[PET-OMat-S (machine-learned potential)] CoAu₂CuSn₄ in P3m1: C44 = 34.47 GPa, VRH Poisson's ratio = 0.366, longitudinal acoustic velocity (polycrystalline average) = 3.412 km/s, transverse wave speed cT in a polycrystalline solid = 1.569 km/s, θD^el = 191.6 K
[SevenNet-l3i5 (machine-learned potential)] LuAuO2 in R-3m: C44 = 11.58 GPa, VRH Poisson's ratio = 0.391
[PET-OMat-S (machine-learned potential)] Hf₄V₅ in I4/mmm: C44 = 14.57 GPa, VRH Poisson's ratio = 0.440, longitudinal acoustic velocity (polycrystalline average) = 3.567 km/s, transverse wave speed cT in a polycrystalline solid = 1.166 km/s, θD^el = 152.3 K
[MACE-MPA-0 (machine-learned potential)] Hf₄SnBN₄ in I4/m: C44 = 85.03 GPa, VRH Poisson's ratio = 0.278, longitudinal acoustic velocity (polycrystalline average) = 4.818 km/s, transverse wave speed cT in a polycrystalline solid = 2.670 km/s, θD^el = 381.4 K
[r2SCAN] MgPo in F4̄3m: C44 = 16.03 GPa, VRH Poisson's ratio = 0.341, longitudinal acoustic velocity (polycrystalline average) = 3.007 km/s, transverse wave speed cT in a polycrystalline solid = 1.477 km/s, θD^el = 148.3 K
[SevenNet-0 (machine-learned potential)] MoIr₃ in I4/mmm: C44 = 134.1 GPa, VRH Poisson's ratio = 0.371, longitudinal acoustic velocity (polycrystalline average) = 4.792 km/s, transverse wave speed cT in a polycrystalline solid = 2.169 km/s, θD^el = 296.7 K
[PET-OMAD-S (machine-learned potential)] KNa₂Cl₃ in P3̄m1: C44 = 17.06 GPa, VRH Poisson's ratio = 0.255, longitudinal acoustic velocity (polycrystalline average) = 4.303 km/s, transverse wave speed cT in a polycrystalline solid = 2.466 km/s, θD^el = 280.3 K
[HSE12+SOC] B2 MgY in Pm-3m: C44 = 48.30 GPa, VRH Poisson's ratio = 0.244, longitudinal acoustic velocity (polycrystalline average) = 4.933 km/s, transverse wave speed cT in a polycrystalline solid = 2.871 km/s, θD^el = 313.3 K [lab value: C44 39 GPa]
[MACE-MPA-0 (machine-learned potential)] Ti₃Co₂Cu₃ in P6̄2m: C44 = 51.49 GPa, VRH Poisson's ratio = 0.322, longitudinal acoustic velocity (polycrystalline average) = 5.338 km/s, transverse wave speed cT in a polycrystalline solid = 2.737 km/s, θD^el = 382.6 K
[GFN1-xTB (tight binding)] Al2GaP2As in I4mm: C44 = 24.55 GPa, VRH Poisson's ratio = 0.321, longitudinal acoustic velocity (polycrystalline average) = 5.590 km/s, transverse wave speed cT in a polycrystalline solid = 2.871 km/s, θD^el = 369.1 K
[GAM] LiNbRuGe in F-43m: C44 = 124.3 GPa, VRH Poisson's ratio = 0.267, longitudinal acoustic velocity (polycrystalline average) = 5.918 km/s, transverse wave speed cT in a polycrystalline solid = 3.335 km/s, θD^el = 457.5 K
[PET-OMAD-S (machine-learned potential)] SrCuGe3 in I4mm: C44 = 33.73 GPa, VRH Poisson's ratio = 0.325, longitudinal acoustic velocity (polycrystalline average) = 4.033 km/s, transverse wave speed cT in a polycrystalline solid = 2.053 km/s, θD^el = 254.3 K
[MACE-MPA-0 (machine-learned potential)] V2Mn in I4/mmm: C44 = 89.33 GPa, VRH Poisson's ratio = 0.307, longitudinal acoustic velocity (polycrystalline average) = 7.176 km/s, transverse wave speed cT in a polycrystalline solid = 3.788 km/s, θD^el = 544.4 K
[PBEsol] Fe₁₁Si₅ in Pm3̄m: C44 = 167.2 GPa, highest spin moment of any atom = 2.561 μ_B, VRH Poisson's ratio = 0.290, longitudinal acoustic velocity (polycrystalline average) = 7.547 km/s, transverse wave speed cT in a polycrystalline solid = 4.101 km/s, θD^el = 623.9 K
[MACE-MPA-0+D3(BJ) (machine-learned potential)] In₆As₅Sb in P3m1: C44 = 15.88 GPa, VRH Poisson's ratio = 0.346, HV (empirical estimate) = 2.793 GPa, longitudinal acoustic velocity (polycrystalline average) = 3.775 km/s, transverse wave speed cT in a polycrystalline solid = 1.831 km/s, θD^el = 197.7 K
[PET-MAD-S 1.6+D3(BJ) (machine-learned potential)] Ca₂Al₂Se₅ in P3̄m1: C44 = 15.38 GPa, VRH Poisson's ratio = 0.269